Computed values

Q: What does DFT-r2SCAN give for YAgCuIn in Imm2?
A: The electronic DOS in a window of about ±0.4 eV centered on the Fermi energy is 0.341 states/eV per atom.

Q: What does r2SCAN-L give for CoCa4 in Pm-3m?
A: The electronic DOS in a window of about ±0.4 eV centered on the Fermi energy is 0.875 states/eV per atom.

Task: estimate the DFT (LDA) result for SnGaCo2Fe8 in I4/mmm.
Answer: electronic DOS in a window of about ±0.4 eV centered on the Fermi energy 1.089 states/eV per atom, spin polarization near the Fermi level -30.41 % and highest spin moment of any atom 2.575 Bohr magnetons

Q: What does DFT-PBEsol give for Mn2Ge in I4/mmm?
A: The electronic DOS in a window of about ±0.4 eV centered on the Fermi energy is 0.988 states/eV per atom, the spin polarization near the Fermi level is 18.42 % and the highest spin moment of any atom is 2.334 Bohr magnetons.

Q: What does AM05 give for Nb2WMo9 in Immm?
A: The electronic DOS in a window of about ±0.4 eV centered on the Fermi energy is 0.566 states/eV per atom.

Q: What does DFT-PBEsol give for Ni9CoMn2 in P-3m1?
A: The electronic DOS in a window of about ±0.4 eV centered on the Fermi energy is 1.129 states/eV per atom, the spin polarization near the Fermi level is -29.35 %, the Hill-averaged shear modulus G_H is 106.9 GPa, the Young's modulus E in the Hill approximation is 274.3 GPa, the elastic constant C11 is 379.0 GPa and the elastic constant C12 is 137.0 GPa.

Task: estimate the DFT (LDA) result for Hg4SiGe3Te4 in P3m1 (under biaxial strain of -0.75% in the (0001) plane).
Answer: electronic DOS in a window of about ±0.4 eV centered on the Fermi energy 0.227 states/eV per atom, strain energy 0.648 meV/atom and average of the two in-plane principal stresses (tension taken as positive) -0.473 GPa

Q: What does DFT-PBEsol give for Sn2Ge7Si in Cm?
A: The electronic DOS in a window of about ±0.4 eV centered on the Fermi energy is 0.066 states/eV per atom.

Task: estimate the DFT-r2SCAN result for HgZnPd2Pt8 in I4/mmm (keeping the Pt8Ni2ZnHg lattice).
Answer: electronic DOS in a window of about ±0.4 eV centered on the Fermi energy 1.019 states/eV per atom

Q: What does DFT-HSE06 give for CoTa2 in I4/mcm?
A: The electronic DOS in a window of about ±0.4 eV centered on the Fermi energy is 0.651 states/eV per atom.

Task: estimate the DFT-PBEsol result for Zr8SiGe3 in P422.
Answer: electronic DOS in a window of about ±0.4 eV centered on the Fermi energy 0.570 states/eV per atom, Hill-averaged shear modulus G_H 88.57 GPa, Young's modulus E in the Hill approximation 216.7 GPa, ω_max(Γ) of the simulation cell 322.4 cm-1, mixing enthalpy with respect to I4/mcm Zr2Si and I4/mcm Zr2Ge 1.049 meV/atom and ν_VRH 0.223

Q: What does r2SCAN+SOC give for Al2ZnZr in P4/mmm?
A: The electronic DOS in a window of about ±0.4 eV centered on the Fermi energy is 0.239 states/eV per atom.

Task: estimate the DFT (LDA) result for MoTa2N3 in P-62c.
Answer: electronic DOS in a window of about ±0.4 eV centered on the Fermi energy 0.393 states/eV per atom

Task: estimate the r2SCAN+rVV10 result for Mg5CdPt4Au2 in I4/mmm (at 15 GPa) (remark: doubtful).
Answer: electronic DOS in a window of about ±0.4 eV centered on the Fermi energy 0.211 states/eV per atom

Task: estimate the DFT-r2SCAN result for Rh9TaZr2 in P-3m1.
Answer: electronic DOS in a window of about ±0.4 eV centered on the Fermi energy 0.734 states/eV per atom, ω_max(Γ) of the simulation cell 239.9 cm-1 and mixing enthalpy with respect to Pm-3m TaRh3 and Pm-3m ZrRh3 -4.363 meV/atom

Task: estimate the BEEF-vdW result for La4Cu2LiZnSi4 in Imm2.
Answer: electronic DOS in a window of about ±0.4 eV centered on the Fermi energy 0.562 states/eV per atom

Q: What does DFT-PBEsol give for Ca2CoNiN2 in Pmmm?
A: The electronic DOS in a window of about ±0.4 eV centered on the Fermi energy is 0.606 states/eV per atom.

Task: estimate the DFT-HSE06 result for CaAuCuSi2 in F222.
Answer: electronic DOS in a window of about ±0.4 eV centered on the Fermi energy 0.259 states/eV per atom and ω_max(Γ) of the simulation cell 440.6 cm-1

Q: What does optB86b-vdW give for Sc2Ba3O7 in I4/mmm?
A: The electronic DOS in a window of about ±0.4 eV centered on the Fermi energy is 0.960 states/eV per atom.

Task: estimate the r2SCAN+rVV10 result for Pt3Ni2Co4 in C2/m.
Answer: electronic DOS in a window of about ±0.4 eV centered on the Fermi energy 0.832 states/eV per atom, spin polarization near the Fermi level -63.63 %, highest spin moment of any atom 2.078 Bohr magnetons and mixing enthalpy with respect to P-3m1 Ni2Pt and P-3m1 Co2Pt -13.40 meV/atom

Task: estimate the DFT-r2SCAN result for Al4Lu3Y in Im-3m.
Answer: electronic DOS in a window of about ±0.4 eV centered on the Fermi energy 0.403 states/eV per atom, ω_max(Γ) of the simulation cell 290.4 cm-1 and mixing enthalpy with respect to Pm-3m YAl and Pm-3m LuAl 6.944 meV/atom

Q: What does AM05 give for TaPt in Pmma?
A: The electronic DOS in a window of about ±0.4 eV centered on the Fermi energy is 0.757 states/eV per atom.

Task: estimate the DFT-r2SCAN result for Ga2Au3PtMg4 in C2.
Answer: electronic DOS in a window of about ±0.4 eV centered on the Fermi energy 0.310 states/eV per atom, ω_max(Γ) of the simulation cell 281.1 cm-1 and mixing enthalpy with respect to Immm Mg2Pt2Ga and Immm Mg2Au2Ga -0.311 meV/atom

Task: estimate the optB88-vdW result for Zn3V2NbTi6 in Cmmm.
Answer: electronic DOS in a window of about ±0.4 eV centered on the Fermi energy 1.356 states/eV per atom